DFT results

When the reaction Ru(tmm)(CO)3 → Ru(tmm)(CO)2* + CO (Ru(tmm)(CO)3 = tricarbonyl(trimethylenemethane)ruthenium) on amorphous SiO₂ surface with an OH density of 4.1 nm⁻² (A = 1.45 nm² per cell) is calculated with ωB97M-V//r²SCAN+rVV10 (remark: r2SCAN+rVV10 missed its lab check on barriers; one patch of a glass that a learned potential made; the saddle may be that of another motion; the slab has a lower form), the transition-state energy (relative to the separated reactants) is 0.84 eV.
When the reaction HfCl4 → HfCl3* + Cl* at a full inhibitor layer of acetic acid (bound by AcOH → C2H3O2* + ½ H2; 7.6 per nm²), less one molecule per cell, on clean ruthenium (0001) surface (A = 1.57 nm² per cell) is calculated with optB88-vdW//r²SCAN+rVV10 (remark: not checked against measurements; the inhibitors move aside, over an unknown barrier), the transition-state energy (relative to the separated reactants) is -0.20 eV, the activation barrier (from the adsorbed state) is 0.88 eV, the shift of the transition-state energy by the inhibitor (inhibited less uninhibited surface, each at its best site) is 2.04 eV and the reaction energy (from the separated reactants to the adsorbed products) is -1.53 eV.
We ran r²SCAN+rVV10 on the reaction [C3H4F3S]* + MoCl5 → Cl* + [C3H4F3S]MoCl4 at a full inhibitor layer of CF3C2H4SH (bound by CF3C2H4SH + NH2* → C3H4SF3* + NH3; 3.4 per nm²), less one molecule per cell, on amorphous Si₃N₄ with 4.3 NH₂ and 4.3 NH per 100 Å² of surface (A = 1.16 nm² per cell) (remark: not checked against measurements; its edge-sharing tetrahedra may be unusually reactive; one patch of a glass that a learned potential made; the reference layer relaxed to a lower form; the slab has a lower form) and found that its transition-state energy (relative to the separated reactants) is 0.11 eV, its activation barrier (from the adsorbed state) is 1.20 eV, its reaction energy (from the separated reactants to the adsorbed products) is -1.17 eV and its reaction energy (from the separated reactants to the separated products) is -0.22 eV.
We ran optB88-vdW//r²SCAN+rVV10 on the reaction [C6H13S]* + MoCl5 → Cl* + [C6H13S]MoCl4 at a full inhibitor layer of hexanethiol (bound by HexSH → C6H13S* + ½ H2; 5.6 per nm²) on bare (100) face of TiN (A = 1.78 nm² per cell) (remark: not checked against measurements; a higher saddle may lie on the way; from a constrained structure, not a true saddle) and found that its transition-state energy (relative to the separated reactants) is 1.79 eV.
We ran r²SCAN+rVV10 on the reaction O-H* + MoCl5 → O-MoCl4* + HCl at a full inhibitor layer of butylsilane (bound by SiH3(nBu) + H* → SiC4H11* + H2; 2.7 per nm²) on amorphous Al₂O₃ surface with an OH density of 7.2 nm⁻² (A = 1.11 nm² per cell) (remark: not checked against measurements; an unconfirmed saddle; one patch of a glass that a learned potential made; the slab has a lower form) and found that its transition-state energy (relative to the separated reactants) is 0.21 eV, its activation barrier (from the adsorbed state) is 1.27 eV and its shift of the transition-state energy by the inhibitor (inhibited less uninhibited surface, each at its best site) is 1.53 eV.
We ran r²SCAN+rVV10 on the reaction Mo(NtBu)2(NMe2)2 → Mo(NtBu)(NMe2)2* + NtBu* (Mo(NtBu)2(NMe2)2 = bis(tert-butylimido)bis(dimethylamido)molybdenum) at a full inhibitor layer of butylphosphonic acid (bound by BuPO3H2 → PC4H10O3* + ½ H2; 5.9 per nm²), less one molecule per cell, on bare Mo(110) (1.54 nm² cell) (remark: not checked against measurements; a structure isn't fully relaxed; a surface atom is drawn up, over an unknown barrier; from a constrained structure, not a true saddle; its electronic state is in doubt; the reference layer relaxed to a lower form) and found that its transition-state energy (relative to the separated reactants) is 7.10 eV, its activation barrier (from the adsorbed state) is 7.78 eV and its shift of the transition-state energy by the inhibitor (inhibited less uninhibited surface, each at its best site) is 11.93 eV.
We ran r²SCAN+rVV10 on the reaction [C4H3N]H* + HfCp(NMe2)3 → [C4H3N]Hf(C5H5)(NMe2)2* + HNMe2 (HfCp(NMe2)3 = (cyclopentadienyl)tris(dimethylamido)hafnium) at a full inhibitor layer of pyrrole (bound by pyrrole → C4H4N* + ½ H2; 4.7 per nm²), less one molecule per cell, on bare W(110) (1.48 nm² cell) (remark: not checked against measurements; from a constrained structure, not a true saddle) and found that its transition-state energy (relative to the separated reactants) is -0.44 eV and its activation barrier (from the adsorbed state) is 0.75 eV.
When the reaction HfCl4 → HfCl3* + Cl* at a full inhibitor layer of ethanethiol (bound by EtSH → C2H5S* + ½ H2; 6.1 per nm²) on clean copper (111) surface (A = 1.48 nm² per cell) is calculated with rev-vdW-DF2//r²SCAN+rVV10 (remark: not checked against measurements; from a constrained structure, not a true saddle; includes a rearrangement of the surface; the inhibitors move aside, over an unknown barrier), the transition-state energy (relative to the separated reactants) is 0.69 eV, the activation barrier (from the adsorbed state) is 0.96 eV and the shift of the transition-state energy by the inhibitor (inhibited less uninhibited surface, each at its best site) is 1.32 eV.